With HSE06, we obtain for Al on Si's site near the interface of Si3N4 on the polar faces of Al0.25Ga0.75N (1.7 Å into the amorphous Si3N4 from interface 1, the metal face, (0001), of Al0.25Ga0.75N against Si3N4, at a site bonded to 4 N) (remark: one site in one model; one charge is only metastable; the glass itself may hold the carrier; involves a charge at which the stack's own anions bond to each other; this method missed its lab check) a defect transition level (+1/0) above EV of Al0.25Ga0.75N of 0.57 eV, a trap depth below the Al0.25Ga0.75N conduction band edge, +1/0 transition of 3.15 eV, a thermodynamic charge-state transition energy (+1/0) measured from the valence band top of amorphous Si3N4 of -0.10 eV and a (+1/0) charge transition level below the CBM of amorphous Si3N4 of 4.54 eV. Calculations on a nitrogen dangling bond with three Ga neighbours plus an added F atom, near the interface of SiO2 grown on the polar faces of Al0.25Ga0.75N (1.1 Å from the SiO2/N-face Al0.25Ga0.75N(000-1) interface (interface 2), on the Al0.25Ga0.75N side) with HSE06 (remark: one site in one model; a lower structure may be missing; the passivant doesn't stay bonded at the defect; the defect moves or rebonds away from this site; this method missed its lab check) yield a defect transition level (-1/-2) above EV of Al0.25Ga0.75N of 2.43 eV. Calculations on V_N near the Al2O3/Al0.25Ga0.75N(0001) interface (interface 2: N-polar Al0.25Ga0.75N(000-1) against Al2O3, site 3.5 Å into Al0.25Ga0.75N with 4 Ga neighbours) with HSE06 (remark: one site in one model; a metastable level; not converged with the cell's size; this method missed its lab check) yield a defect transition level (+3/+2) above EV of Al0.25Ga0.75N of 1.23 eV, a trap depth below the Al0.25Ga0.75N conduction band edge, +3/+2 transition of 2.49 eV, a thermodynamic charge-state transition energy (+3/+2) measured from the valence band top of amorphous Al2O3 of 2.27 eV and a (+3/+2) charge transition level below the CBM of amorphous Al2O3 of 3.17 eV.